Calculated properties

| Crystal | System | Functional | Remark | Result |
|---|---|---|---|---|
| adlayer of IrCp on Ir(111) | 1.03 nm² cell | RPBE//rev-vdW-DF2 | not checked against measurements | average formation energy per adsorbate with respect to solid Ir, CH₄ gas and H₂ gas, 1.0 adsorbates/nm² 6.06 eV; average formation energy per adsorbate with respect to solid Ir, CH₄ gas and H₂ gas, 1.9 adsorbates/nm² 6.40 eV; average formation energy per adsorbate with respect to solid Ir, CH₄ gas and H₂ gas, 2.9 adsorbates/nm² 6.64 eV; average formation energy per adsorbate with respect to solid Ir, CH₄ gas and H₂ gas, 3.9 adsorbates/nm² 7.01 eV |
| O/HfSi(210) (atomic adlayer, Si-terminated substrate, b < c < a) | 1.07 nm² cell | RPBE//rev-vdW-DF2 | not checked against measurements | average formation energy per adsorbate at a coverage of 0.9 nm⁻², relative to gas-phase O₂ -3.65 eV; average formation energy per adsorbate at a coverage of 3.7 nm⁻², relative to gas-phase O₂ -3.59 eV; average formation energy per adsorbate at a coverage of 5.6 nm⁻², relative to gas-phase O₂ -3.56 eV; average formation energy per adsorbate at a coverage of 7.5 nm⁻², relative to gas-phase O₂ -3.56 eV; average formation energy per adsorbate at a coverage of 9.4 nm⁻², relative to gas-phase O₂ -3.54 eV; average formation energy per adsorbate at a coverage of 11.2 nm⁻², relative to gas-phase O₂ -3.50 eV |
| adlayer of Cp on Sc/Si-terminated ScSi(010) (axes c < a < b) | 1.6 nm² cell | RPBE//rev-vdW-DF2 | not checked against measurements; a forced packing, past saturation | average formation energy per adsorbate with respect to CH₄ and H₂ gases, 5.6 adsorbates/nm² 7.18 eV |
| Al(CH₃)/CoAl(110), Al/Co-terminated surface | 0.91 nm² cell | r2SCAN+rVV10//rev-vdW-DF2 | not checked against measurements; the slab's lower magnetic state isn't used | average formation energy per adsorbate with respect to solid Al, CH₄ gas and H₂ gas, 1.1 adsorbates/nm² -1.01 eV; average formation energy per adsorbate with respect to solid Al, CH₄ gas and H₂ gas, 2.2 adsorbates/nm² -1.08 eV; average formation energy per adsorbate with respect to solid Al, CH₄ gas and H₂ gas, 3.3 adsorbates/nm² -1.08 eV; average formation energy per adsorbate with respect to solid Al, CH₄ gas and H₂ gas, 4.4 adsorbates/nm² -1.12 eV; average formation energy per adsorbate with respect to solid Al, CH₄ gas and H₂ gas, 6.6 adsorbates/nm² -1.10 eV; average formation energy per adsorbate with respect to solid Al, CH₄ gas and H₂ gas, 7.7 adsorbates/nm² -1.02 eV |
| NH/Rh(111) | 1.01 nm² cell | rev-vdW-DF2 | - | average formation energy per adsorbate with respect to NH₃ and H₂ gases, 15.9 adsorbates/nm² 0.90 eV |
| an adlayer of atomic N on Si-terminated hexagonal MoSi2(10-11) | 1.07 nm² cell | RPBE//rev-vdW-DF2 | not checked against measurements; lies above a mixture of thinner and denser layers in rev-vdW-DF2 | average formation energy per adsorbate at a coverage of 3.7 nm⁻², relative to gas-phase N₂ -0.22 eV |
| CH adlayer on the Si-terminated CoSi₂(111) surface | 1.12 nm² cell | optB88-vdW//rev-vdW-DF2 | not checked against measurements; the surface itself rearranges | average formation energy per adsorbate with respect to CH₄ and H₂ gases, 8.1 adsorbates/nm² 1.53 eV; average formation energy per adsorbate with respect to CH₄ and H₂ gases, 9.9 adsorbates/nm² 1.55 eV; average formation energy per adsorbate with respect to CH₄ and H₂ gases, 10.8 adsorbates/nm² 1.57 eV |
| H adlayer on the Mo(110) surface | 1.12 nm² cell | RPBE//rev-vdW-DF2 | - | average formation energy per adsorbate at a coverage of 15.2 nm⁻², relative to gas-phase H₂ -0.53 eV; average formation energy per adsorbate at a coverage of 16.9 nm⁻², relative to gas-phase H₂ -0.47 eV |
| CH₃C adsorbate layer on the mixed Si–Ti termination of C54 TiSi₂(131) (axis convention a < b < c) | 1.11 nm² cell | RPBE//rev-vdW-DF2 | not checked against measurements | average formation energy per adsorbate with respect to CH₄ and H₂ gases, 8.1 adsorbates/nm² 2.47 eV; average formation energy per adsorbate with respect to CH₄ and H₂ gases, 9.0 adsorbates/nm² 2.72 eV; average formation energy per adsorbate with respect to CH₄ and H₂ gases, 10.0 adsorbates/nm² 2.96 eV |
| layer of H adatoms on the (111) surface of NiSi with mixed Ni-Si termination | 1.16 nm² cell | r2SCAN+rVV10//rev-vdW-DF2 | not checked against measurements; the surface itself rearranges | average formation energy per adsorbate at a coverage of 10.4 nm⁻², relative to gas-phase H₂ -0.33 eV; average formation energy per adsorbate at a coverage of 23.3 nm⁻², relative to gas-phase H₂ 0.00 eV |
| θ-CuAl₂(001) slab with Al termination and a NH adsorbate layer | 1.46 nm² cell | RPBE//rev-vdW-DF2 | not checked against measurements; lies above a mixture of thinner and denser layers in rev-vdW-DF2 | average formation energy per adsorbate with respect to NH₃ and H₂ gases, 6.2 adsorbates/nm² -0.96 eV; average formation energy per adsorbate with respect to NH₃ and H₂ gases, 8.2 adsorbates/nm² -0.72 eV |
| an adlayer of (CH3)3CN on W(110) | 1.14 nm² cell | rev-vdW-DF2 | not checked against measurements; the surface itself rearranges; a forced packing, past saturation | E_f/adsorbate (mean) at 4.4 per nm², gas references CH₄, NH₃ and H₂ 1.73 eV |